First-principles data

MGGAC predicts that LuNiPd3In (R3m) has a density of states within about 0.2 eV of the Fermi level of 0.563 states/eV per atom.
HSE06 predicts that CeCs2Br6 (P-3m1, trigonal) (at the lattice parameters of Cs2CeCl6) has a mean distance to the nearest neighbour of 2.960 Å and a mean distance from the Br site to its first shell of neighbours of 2.735 Å.
TM gives Pd5VTe (P4/mmm, tetragonal) a density of states within about 0.4 eV of the Fermi level of 0.767 states/eV per atom and a largest spin moment on one atom of 1.666 μB.
HSE06 predicts that CrLi2NaO4 (I-42m, tetragonal) (at 5 GPa) has a largest spin moment on one atom of 0.982 μB.
r2SCAN gives TaFe2B (Cmcm) a formation energy of -0.35 eV/atom.
HSE06 gives PtNiTi6 (Pm-3, cubic) a density of states within about 0.2 eV of the Fermi level of 0.783 states/eV per atom.
r2SCAN+D3(BJ) gives C5FeO5 (C2/c) a mean electron effective mass of 3.87 m_e.
r2SCAN gives Rb2Na3Br5 (C2/m) (-1% uniaxial strain along [001]) a hole mass (harmonic mean over directions) of 1.387 m_e, an energy relative to the unstrained cell of 0.258 meV/atom and a uniaxial stress, positive in tension of -0.230 GPa.
In the lab, FeB (Pnma) shows a band gap of 0 eV (a metal, no gap). r2SCAN predicts that FeB (Pnma, orthorhombic) (non-spin-polarized) has a computed band gap of 0.00 eV.
r2SCAN gives Al2Co8MoNb (P3m1, trigonal) (remark: doubtful) a lowest optical phonon at the zone centre (negative if imaginary) of 50.81 cm⁻¹.
HSE06 gives Lu2Ni2O7 (Fd-3m) a volume of 10.3 Å³/atom.
r2SCAN predicts that NbCo3NiAg (R3m) has a density of states within about 0.4 eV of the Fermi level of 0.809 states/eV per atom, a spin polarisation near the Fermi level of -36.20 % and a largest spin moment on one atom of 1.657 μB.
BEEF-vdW predicts that Rb2ZnGeSe4 (P42/mcm) has a volume of 29.4 Å³/atom.
rev-vdW-DF2 gives C6N4 (P21/c, monoclinic) (under biaxial strain of +1.6% in the (010) plane) a mean electron effective mass of 1.51 m_e.
HSEsol predicts that Zn2CuAu (Pmmn, orthorhombic) ((001) in-plane biaxial strain of -2.4%, no out-of-plane cell relaxation) has a density of states within about 0.2 eV of the Fermi level of 0.200 states/eV per atom.
GFN1-xTB (tight binding) gives SnGe10C3 (Imm2) a density of states within about 0.4 eV of the Fermi level of 0.208 states/eV per atom.
r2SCAN predicts that W3Cr3C2N4 (P3m1) (on the lattice of Nb3Cr3C2N4) has a density of states within about 0.4 eV of the Fermi level of 0.483 states/eV per atom, a spin polarisation near the Fermi level of 27.13 % and a largest spin moment on one atom of 2.656 μB.
PBEsol predicts that ZnCu2Hf (P4/mmm, tetragonal) has a formation energy of -0.10 eV/atom.
SCAN gives Cd2TaTi3C2 (P3m1, trigonal) a computed band gap of 0.00 eV.
PET-OMat-S (machine-learned potential) gives a nanosheet of TaHfS2Se2 (in-plane strain: +1.2%, biaxial) an energy relative to the unstrained cell of 2.861 meV/atom and a mean in-plane stress, positive in tension of 1.021 N/m.
BEEF-vdW predicts that Pd2Co5 (C2/m, monoclinic) (remark: doubtful: it includes the strain energy of another functional's geometry) has a formation energy of 0.10 eV/atom.
MACE-MPA-0 (machine-learned potential) gives Sn3Si3C8 (R3m) a shear modulus (Hill average) of 66.97 GPa, a Young's modulus (Hill average) of 177.8 GPa, an elastic constant C11 of 240.4 GPa, an elastic constant C12 of 137.8 GPa, an elastic constant C13 of 104.3 GPa and an elastic constant C33 of 390.9 GPa.
HSE06 predicts that InAgSe2 (P42/m, tetragonal) (uniaxial strain ε = +0.5% along [100]) has a mean electron effective mass of 0.42 m_e.
rVV10 gives C2H4N2S2 (P21/c, monoclinic) a mean electron effective mass of 1.35 m_e.
r2SCAN predicts that Sn8AgNi (C222, orthorhombic) has a density of 7.641 g/cm³, a mean distance to the nearest neighbour of 2.727 Å, a lattice constant a of 6.453 Å, a lattice constant b of 11.61 Å, a lattice constant c of 6.476 Å and a mean distance from the Ag site to its 8 nearest neighbours of 2.911 Å.
MACE-MPA-0 (machine-learned potential) gives AuAgK2Rb2P2 (Pm, monoclinic) (under biaxial strain of -0.75% in the (010) plane) an energy relative to the unstrained cell of 0.403 meV/atom and a mean in-plane stress, positive in tension of -0.287 GPa.
rev-vdW-DF2 predicts that SnVTa2Se8 (P3m1, trigonal) (uniaxial strain ε = -2% along [11-20]) has a net magnetic moment of 0.09 μB/atom.
r2SCAN predicts that Zn3AuCa (I4mm, tetragonal) has a lowest optical phonon at the zone centre (negative if imaginary) of 70.69 cm⁻¹.
SevenNet-0 (machine-learned potential) gives Al4ZnSb4S (R3m, rhombohedral) a shear modulus (Hill average) of 17.54 GPa, a Young's modulus (Hill average) of 46.91 GPa, an elastic constant C11 of 73.44 GPa, an elastic constant C12 of 37.88 GPa, an elastic constant C13 of 33.01 GPa and an elastic constant C33 of 77.20 GPa.
SCAN predicts that TiAlAuSe4 (I-4, tetragonal) (remark: doubtful) has a hole mass (harmonic mean over directions) of 0.758 m_e.
rMS-RPBEl gives GaGeBi2 (Fm-3m) (remark: doubtful) a density of states within about 0.2 eV of the Fermi level of 0.597 states/eV per atom and a mean Fermi velocity of 9.970 10⁵ m/s.
PET-OMat-S (machine-learned potential) predicts that Cd4Pd6SnPb (C2/m) has a bulk modulus of 100 GPa.